Computed values

| Crystal | Space group | Functional | Shear sound speed (polycrystalline) [km s⁻¹] | Debye temperature Θ_D from the average sound velocity [K] |
|---|---|---|---|---|
| Cd4Zn6Se3STe6 | Cm | PET-MAD-S 1.6+D3(BJ) (machine-learned potential) | 1.872 | 206.3 |
| Mg4SiGeO8 | F-43m, #216 | SevenNet-0+D3(BJ) (machine-learned potential) | 5.098 | 787.4 |
| BaSr3Po4 | Pm-3m, #221 | r2SCAN meta-GGA | 1.746 | 165.8 |
| Ba2Ag3HgGa6 | P-6m2, #187 | r2SCAN meta-GGA | 1.837 | 218.2 |
| CsAsH | C2/m, #12 | DFT (PBEsol) | 1.244 | 136.6 |
| Y2Se2Te | Immm, #71 | DFT (PBEsol) | 2.125 | 224.4 |
| Zr4Rh4Sb3As | P-43m | PET-MAD-S 1.6 (machine-learned potential) | 2.710 | 330.6 |
| Li4SnO4 | Cmcm, #63 | DFT (PBEsol) | 3.372 | 510.4 |